Simulation summary

At the PET-OMat-S (machine-learned potential) level, Sc2InAl2N5 (R3m) (R3m-ordered, unlike-pair fraction 12%) shows an incompressibility of 201 GPa.

According to PET-OMAD-S (machine-learned potential), NbP (P6_3/mmc) has an average volume per atom of 16 Å³ per atom.

At the r2SCAN+rVV10 level, a 2D form of WMoS4 shows an EA of 4.2 eV.

According to PBE+U, TlVSi2O6 (C2/c) has a highest spin magnetic moment among all atomic sites of 1.900 μ_B.

According to LDA, TaNbSb2 (Imm2) has an incompressibility of 150 GPa.

According to MACE-MPA-0 (machine-learned potential), Ag2CoSn (F-43m) has a GH of 15.87 GPa, a Young's modulus (Voigt–Reuss–Hill average) of 45.22 GPa, an elastic modulus C11 of 100.9 GPa, an elastic modulus C12 of 99.45 GPa, an elastic modulus C44 of 49.44 GPa and a Poisson's ratio (Voigt–Reuss–Hill average) of 0.425.

According to GGA-PBE, GeWO5 (Pmma) has an average volume per atom of 11 Å³ per atom.

At the CHGNet 0.3.0 (machine-learned potential) level, Mg3SeTe2 (Imm2) (remark: without LO-TO splitting) shows a highest phonon wavenumber at q = 0 (without LO–TO splitting) of 238 1/cm.

At the PET-MAD-S 1.6 (machine-learned potential) level, SiC7 (P-43m) (+2% biaxial strain in the (001) plane) shows an average volume per atom of 7 Å³ per atom.

According to TPSS, Cs2BaV4O12 (P4/mmm) has an electron effective mass m* of 2.60 m_0.

At the LAK level, delta-H3AlO3 shows a theoretical bandgap of 6.5 eV.

At the LDA level, GaAlBP3 (P3m1) (remark: doubtful: it includes the strain energy of another functional's geometry) shows a formation energy per atom of -0.2 eV atom⁻¹.

According to r²SCAN, Cs2AgSbBr6 double perovskite (Fm-3m) (-1% biaxial strain in the (001) plane) has a theoretical min. direct gap of 2.173 eV.

At the r²SCAN level, Ta2Nb2MoRuN6 (P-6) shows a formation energy per atom of -0.7 eV atom⁻¹.

According to r²SCAN, PbCdS2 (P3m1) has an electron effective mass m* of 0.42 m_0.

At the GGA-PBE level, HfZrO4 (P21/m) (+2.4% biaxial strain in the (010) plane, other dimensions held) shows a mean NN distance of 2.074 angstrom, a shortest Hf–neighbor distance in the first coordination shell of 2.071 angstrom and a largest Hf–ligand distance in the first coordination shell of 2.095 angstrom.

According to r²SCAN, Sc3AlN4 (Pm) has a ρ of 3.595 g/cm^3, a mean NN distance of 2.031 angstrom, a lattice parameter a of 4.493 angstrom, a cell parameter along the b axis of 3.561 angstrom, a cell parameter along the c axis of 6.291 angstrom and an interaxial angle β in the conventional cell of 90.04 degrees.

At the r2SCAN+rVV10 level, SiGe (Cm) shows an electron effective mass m* of 0.27 m_0.

According to r2SCAN+D3(BJ)-ATM, In4PAs3 (Cmm2) has a hole effective mass mh* harmonically averaged over directions of 0.069 m_0.

According to GGA-PBEsol, Ni4GeSi3 (R3) (+1% biaxial (0001) strain at constant perpendicular cell length) has an average DOS within approximately ±0.2 eV of the Fermi level of 0.346 states/eV per atom, a strain-induced change in total energy of 2.897 meV/atom and a half-trace of the in-plane stress tensor (compression negative) of 3.940 GPa.

According to r²SCAN, PbSiGe2 (P-4m2) (+0.5% biaxial strain in the (001) plane) has an average DOS within approximately ±0.2 eV of the Fermi level of 0.053 states/eV per atom, a strain-induced change in total energy of 0.279 meV/atom and a half-trace of the in-plane stress tensor (compression negative) of 0.508 GPa.

According to r²SCAN, InGa3P3As (P3m1) has an average volume per atom of 22 Å³ per atom.

According to r2SCAN+D3(BJ), trigonal Se (P3_221) (ε_biax = +2% in the (0001) plane) has a strain-induced change in total energy of 0.211 meV/atom and a half-trace of the in-plane stress tensor (compression negative) of 0.393 GPa.

According to HSE03, a sheet of PbHgSe2 (-0.75% biaxial strain in its plane) (remark: doubtful) has an ionisation energy of 6.2 eV.

At the GGA-PBEsol level, NiAg (R-3m) shows a ρ of 10.21 g/cm^3, a mean NN distance of 2.661 angstrom, a lattice parameter a of 2.691 angstrom, a cell parameter along the c axis of 12.96 angstrom and a mean distance between the silver site and the 12 closest atoms of 2.676 angstrom.

According to GGA-PBEsol, CdZn3Te4 (P3m1) (ε_biax = -1.2% in the (0001) plane) has a strain component in the direction normal to (0001) of 0.724 %.

According to GGA-PBE, Pb2ZrTiO6 (P4/mmm) has a formation energy per atom of -2.4 eV atom⁻¹.

At the GGA-PBEsol level, MnCoNi6 (Pmm2) shows a theoretical bandgap of 0.0 eV.

According to HSE06@PBE, Li2TaNbO6 (Amm2) (ε_biax = +1.5% in the (100) plane) has a theoretical bandgap of 5.4 eV.

At the PET-MAD-S 1.6 (machine-learned potential) level, CsRbAgInF6 (F-43m) shows an average volume per atom of 18 Å³ per atom.

At the LDA level, SnPbI4 (P2/m) shows an electron effective mass m* of 0.30 m_0.

At the HSE06@PBE level, a 2D form of BiSbGa2Te6 (+3% in-plane biaxial strain) shows a theoretical bandgap of 0.9 eV.